| Formula | System | Theory | Remark | Result |
|---|---|---|---|---|
| the gas-phase ligand exchange Cu(P(CH3)3)(acac) + BH3 → CuH(P(CH3)3) + BH2OC(CH3)(CHC(CH3)(O)) | acac: acetylacetonate | r²SCAN-D4//ωB97X-D3(BJ) | not checked against measurements | activation enthalpy at 298 K relative to the separated reactants on the singlet surface 18.5 kJ mol⁻¹ |
| gas-phase proton-transfer reaction SnClI₃ + HI → SnI₄ + HCl | - | CCSD(T)//ωB97X-D3(BJ) | the same calculation in ωB97M-V missed its lab check on activation energies; its basis overbinds saddles with such heavy atoms, so the barrier is probably too low | activation enthalpy at 298 K relative to the separated reactants on the singlet surface 80.8 kJ mol⁻¹ |
| gas-phase proton-transfer reaction GeH₃OH + H₂O → GeH₂(OH)₂ + H₂ | - | CCSD(T)//ωB97X-D3(BJ) | the same calculation in ωB97M-V missed its lab check on activation energies; its basis overbinds saddles with such heavy atoms, so the barrier is probably too low | activation enthalpy at 298 K relative to the separated reactants on the singlet surface 167.4 kJ mol⁻¹ |
| gas-phase abstraction Cu(P(CH3)3)Cp + OH → Cu(P(CH2)(CH3)2)Cp + H2O | - | ωB97M-V//ωB97X-D3(BJ) | this method missed its lab check on activation energies | activation enthalpy at 298 K relative to the separated reactants on the doublet surface -46.0 kJ mol⁻¹ |
| the gas-phase protolysis Pt(CH3)2(CO)2 + N2H4 → Pt(NH2NH)(CH3)(CO)2 + CH4 | - | r²SCAN-D4//ωB97X-D3(BJ) | the same calculation in ωB97M-V missed its lab check on activation energies | activation enthalpy at 298 K relative to the separated reactants on the singlet surface 147.7 kJ mol⁻¹ |
| the gas-phase oxidative addition Pt(CH2CHCH2)2 + CH3CH2I → Pt(CH2CHCH2)2(C2H5)I | - | ωB97M-V//ωB97X-D3(BJ) | this method missed its lab check on activation energies; backside and radical paths weren't searched | activation enthalpy at 298 K relative to the separated reactants on the singlet surface 129.7 kJ mol⁻¹ |
| formation of CH₃Si(CH₃)₂SiHCl₂ from SiH(CH₃)₃ and SiCl₂ via gas-phase insertion | - | PBE0-D3(BJ)//ωB97X-D3(BJ) | the same calculation in ωB97M-V missed its lab check on activation energies | activation enthalpy at 298 K relative to the separated reactants on the singlet surface 25.6 kJ mol⁻¹ |
| the gas-phase protolysis GeCl2(OH)2 + H2O → GeCl(OH)3 + HCl | - | CCSD(T)//ωB97X-D3(BJ) | the same calculation in ωB97M-V missed its lab check on activation energies; part of the path wasn't followed, so the barrier may be higher; its basis overbinds saddles with such heavy atoms, so the barrier is probably too low | activation enthalpy at 298 K relative to the separated reactants on the singlet surface 51.4 kJ mol⁻¹ |
| the gas-phase ligand exchange ReF6 + SiCl4 → ReClF5 + SiCl3F | - | ωB97M-V//ωB97X-D3(BJ) | not checked against measurements; strong spin-orbit coupling is left out | activation enthalpy at 298 K relative to the separated reactants on the doublet surface 119.4 kJ mol⁻¹ |
| abstraction SiCl(CH₃)₃(g) + NH₂(g) → SiCl(CH₂)(CH₃)₂(g) + NH₃(g) | - | PW6B95-D3(BJ)//ωB97X-D3(BJ) | the same calculation in ωB97M-V missed its lab check on activation energies | activation enthalpy at 298 K relative to the separated reactants on the doublet surface 24.5 kJ mol⁻¹ |
| gas-phase reaction Ru(cymene)(chd) + CH₃ → Ru(cyclo[C(CH(CH₂)(CH₃))CHCHC(CH₃)CHCH])(chd) + CH₄ | chd: 1,3-cyclohexadiene, cymene: p-cymene | ωB97M-V//ωB97X-D3(BJ) | this method missed its lab check on activation energies | activation enthalpy at 298 K relative to the separated reactants on the doublet surface 54.8 kJ mol⁻¹ |
| the gas-phase protolysis BH2Br + H2 → BH3 + HBr | - | PW6B95-D3(BJ)//ωB97X-D3(BJ) | the same calculation in ωB97M-V missed its lab check on activation energies | activation enthalpy at 298 K relative to the separated reactants on the singlet surface 85.3 kJ mol⁻¹ |
| gas-phase abstraction Rh(C2H4)2(acac) + O → Rh(CH3C(O)CHC(CH2)O)(C2H4)2 + OH | acac: acetylacetonate | ωB97M-V//ωB97X-D3(BJ) | this method missed its lab check on activation energies | activation enthalpy at 298 K relative to the separated reactants on the triplet surface 17.6 kJ mol⁻¹ |
| gas-phase abstraction Ru(acac)2(CO)2 + OH → Ru(CH3C(O)CHC(CH2)O)(acac)(CO)2 + H2O | acac: acetylacetonate | r²SCAN-D4//ωB97X-D3(BJ) | the same calculation in ωB97M-V missed its lab check on activation energies | activation enthalpy at 298 K relative to the separated reactants on the doublet surface -38.2 kJ mol⁻¹ |
| gas-phase abstraction Al(CH3CH(CH3)O)(CH3)2 + Br → Al(CH3CH(CH3)O)(CH2)(CH3) + HBr | - | PBE0-D3(BJ)//ωB97X-D3(BJ) | the same calculation in ωB97M-V missed its lab check on activation energies; the saddle lies below the separated products | activation enthalpy at 298 K relative to the separated reactants on the doublet surface 21.9 kJ mol⁻¹ |
| gas-phase addition MoO2Cl2 + SiH3N(CH3)2 → MoO(N(CH3)2)(SiH3O)Cl2 | - | PBE0-D3(BJ)//ωB97X-D3(BJ) | not checked against measurements | activation enthalpy at 298 K relative to the separated reactants on the singlet surface 6.1 kJ mol⁻¹ |
| the gas-phase protolysis Rh(CH3O)F5 + CH3OH → Rh(CH3O)2F4 + HF | - | r²SCAN-D4//ωB97X-D3(BJ) | the same calculation in ωB97M-V missed its lab check on activation energies; spin-contaminated; a ground state's spin is unsure | activation enthalpy at 298 K relative to the separated reactants on the doublet surface 59.8 kJ mol⁻¹ |
| gas-phase proton-transfer reaction SiCl₃I + HI → SiCl₂I₂ + HCl | - | PBE0-D3(BJ)//ωB97X-D3(BJ) | the same calculation in ωB97M-V missed its lab check on activation energies | activation enthalpy at 298 K relative to the separated reactants on the singlet surface 153.4 kJ mol⁻¹ |
| gas-phase protolysis Ni(EtCp)2 + CH3OH → Ni(CH3O)(EtCp) + EtCpH | EtCpH: 1-ethylcyclopentadiene | r²SCAN-D4//ωB97X-D3(BJ) | the same calculation in ωB97M-V missed its lab check on activation energies; the saddle lies below the separated products | activation enthalpy at 298 K relative to the separated reactants on the triplet surface 67.9 kJ mol⁻¹ |
| gas-phase oxidative addition Cu(hfac) + H2O → CuH(hfac)(OH) | hfac: hexafluoroacetylacetonate | ωB97M-V//ωB97X-D3(BJ) | this method missed its lab check on activation energies; the saddle lies below the product | activation enthalpy at 298 K relative to the separated reactants on the singlet surface 120.3 kJ mol⁻¹ |
| gas-phase ligand exchange via proton transfer SnCl₄ + (CH₃)₃CNH₂ → Sn((CH₃)₃CNH)Cl₃ + HCl | - | PW6B95-D3(BJ)//ωB97X-D3(BJ) | the same calculation in ωB97M-V missed its lab check on activation energies; the saddle lies below the separated products | activation enthalpy at 298 K relative to the separated reactants on the singlet surface 38.5 kJ mol⁻¹ |
| the gas-phase silylation Sc(Me-amd)Cp2 + SiH4 → Sc(Me-amd)(SiH3)Cp + CpH | Me-amd: N,N'-dimethylacetamidinate | PW6B95-D3(BJ)//ωB97X-D3(BJ) | not checked against measurements; the saddle lies below the separated products | activation enthalpy at 298 K relative to the separated reactants on the singlet surface 168.5 kJ mol⁻¹ |
| gas-phase proton-transfer reaction RhF₆ + H₂O₂ → Rh(OOH)F₅ + HF | - | PW6B95-D3(BJ)//ωB97X-D3(BJ) | the same calculation in ωB97M-V missed its lab check on activation energies; part of the path wasn't followed, so the barrier may be higher | activation enthalpy ΔH‡ at 298 K (quartet pathway, relative to isolated reactants) -107.0 kJ mol⁻¹ |
| abstraction Zn(C₂H₅)₂(g) + NH₂(g) → Zn(C₂H₄)(C₂H₅)(g) + NH₃(g) | - | PBE0-D3(BJ)//ωB97X-D3(BJ) | the same calculation in ωB97M-V missed its lab check on activation energies | activation enthalpy at 298 K relative to the separated reactants on the doublet surface -39.2 kJ mol⁻¹ |
| protolysis WOCl₄ + CH₃C(O)OH → WO(CH₃C(O)O)Cl₃ + HCl (gas phase) | - | PBE0-D3(BJ)//ωB97X-D3(BJ) | the same calculation in ωB97M-V missed its lab check on activation energies; the saddle lies below the separated products | activation enthalpy at 298 K relative to the separated reactants on the singlet surface -11.8 kJ mol⁻¹ |
| gas-phase H₂S oxidative addition at the rhodium center of [Rh(acac)(CO)] affording [RhH(acac)(SH)(CO)] | acac: acetylacetonate | r²SCAN-D4//ωB97X-D3(BJ) | the same calculation in ωB97M-V missed its lab check on activation energies | activation enthalpy at 298 K relative to the separated reactants on the singlet surface -132.6 kJ mol⁻¹ |
| gas-phase ligand exchange between Si(CH₃)₃(OCH₃) and Al(CH₃)₃ to form Si(CH₃)₄ and Al(CH₃O)(CH₃)₂ | - | PW6B95-D3(BJ)//ωB97X-D3(BJ) | not checked against measurements | activation enthalpy at 298 K relative to the separated reactants on the singlet surface 41.1 kJ mol⁻¹ |
| gas-phase protolysis SiH(N(CH3)2)3 + HBr → SiBr(N(CH3)2)3 + H2 | - | ωB97M-V//ωB97X-D3(BJ) | this method missed its lab check on activation energies | activation enthalpy at 298 K relative to the separated reactants on the singlet surface 92.8 kJ mol⁻¹ |
| the gas-phase silylation Ni(dmap)2 + SiH2Cl2 → Ni(SiHCl2)(dmap) + Hdmap | Hdmap: 1-dimethylamino-2-propanol, dmap: 1-dimethylamino-2-propoxide | PBE0-D3(BJ)//ωB97X-D3(BJ) | not checked against measurements; the saddle lies below the separated products; spin-contaminated; part of the path wasn't followed, so the barrier may be higher | activation enthalpy at 298 K relative to the separated reactants on the singlet surface 61.2 kJ mol⁻¹ |
| gas-phase abstraction Rh(EtCp)(chd) + OH → Rh(cyclo[C(CHCH3)CHCHCHCH])(chd) + H2O | chd: 1,3-cyclohexadiene | ωB97M-V//ωB97X-D3(BJ) | this method missed its lab check on activation energies; a lower saddle may exist | activation enthalpy at 298 K relative to the separated reactants on the doublet surface -6.3 kJ mol⁻¹ |
| gas-phase proton-transfer reaction SiH(CH₃)₃ + CH₃CH₂OH → Si(CH₃)₃(OCH₂CH₃) + H₂ | - | ωB97M-V//ωB97X-D3(BJ) | this method missed its lab check on activation energies | activation enthalpy at 298 K relative to the separated reactants on the singlet surface 136.8 kJ mol⁻¹ |
| homogeneous gas-phase step Al(N(CH₃)₂)3 + NH₂ ⟶ NH₃ + Al(CH₃NCH₂)(N(CH₃)₂)2 | - | PW6B95-D3(BJ)//ωB97X-D3(BJ) | the same calculation in ωB97M-V missed its lab check on activation energies; the saddle lies below the separated products | activation enthalpy at 298 K relative to the separated reactants on the doublet surface -112.2 kJ mol⁻¹ |